DFT results

CCSD(T)//ωB97X-D3(BJ) run on gas-phase bond fission of SiCl2I2 yielding SiCl2I + I (remark: not checked against measurements) finished: 0 K bond dissociation energy = 2.95 eV
binary-encounter-Bethe (BEB) theory on Hartree-Fock orbitals with an ωB97M-V threshold run on gaseous AlCl(PH3), name: chloro(phosphine)aluminium (remark: not checked against measurements) finished: total electron-impact ionization cross section at 70 eV = 11.6 Å², total electron-impact ionization cross section at 100 eV = 10.7 Å², total electron-impact ionization cross section at 200 eV = 7.81 Å², total electron-impact ionization cross section at 500 eV = 4.31 Å², total electron-impact ionization cross section at 1000 eV = 2.54 Å²
transition-state theory on r²SCAN+rVV10 run on single Cu adatom on a coherently strained Nb bilayer on a substrate of Mo(110) (remark: not checked against measurements; the added element's arrangement is assumed) finished: Γ_hop per path in the easiest direction at 25 °C = 9.1e+07 s⁻¹, Γ_hop per path in the easiest direction at 100 °C = 6.1e+08 s⁻¹, Γ_hop per path in the easiest direction at 250 °C = 5.3e+09 s⁻¹, Γ_hop per path in the easiest direction at 400 °C = 1.8e+10 s⁻¹
rev-vdW-DF2 run on reaction RhCp(CO)2* + O* → Rh(cyclo[CCHCHCHCH])(CO)2* + OH* on Rh(111) (remark: this method missed its lab check) finished: E_TS − E_IS, with the reactants adsorbed separately as the initial state = 1.08 eV
optB88-vdW//rev-vdW-DF2 run on the reaction CH3CHNCH3* → CH3CNCH3* + H* on Si-terminated MnP-type RhSi(011) (axes b < a < c) (remark: not checked against measurements) finished: reaction energy at infinite separation of the adsorbed species = 0.02 eV
r²SCAN+rVV10 run on amorphous InGaZnO4 with 6.9 OH per nm², reaction O-AlMe2* + H2O → O-AlMe(OH)* + CH4 (co-reactant's ligand exchange; following O-H* + AlMe3 → O-AlMe2* + CH4; the grafted Al is bonded to one O and one OH of the surface), 1.16 nm² cell (remark: one patch of a glass that a learned potential made; other bonds change too) finished: zero-point correction to E_a from the adsorbed state = -0.09 eV, ΔZPE of the transition state relative to the separated reactants = 0.03 eV, ZPE(separated products) − ZPE(separated reactants) = 0.08 eV
ωB97M-V//ωB97X-D3(BJ) run on gas-phase dissociation ZrF4(NMe3)⁺ (in loosely held pieces) → ZrF4 + NMe3⁺ (remark: not checked against measurements) finished: energy of dissociation at 0 K = 0.24 eV
ωB97X-D3(BJ) run on oxidative addition RhCl3(g) + NH3(g) → RhH(NH2)Cl3(g) (remark: a ground state's spin is unsure) finished: q_Hirshfeld(Rh) in the first reactant = 0.47 e